Task: estimate the r²SCAN result for germanium (Ge) (Fd-3m, cubic) (isotropic in-plane tensile strain, (110) orientation, out-of-plane lattice spacing optimized).
Answer: strain normal to the plane (at 12% biaxial strain) -3.3 %, strain normal to the plane (at 14% biaxial strain) -3.6 %, strain normal to the plane (at 16% biaxial strain) -4.6 % and strain normal to the plane (at 18% biaxial strain) -5.8 %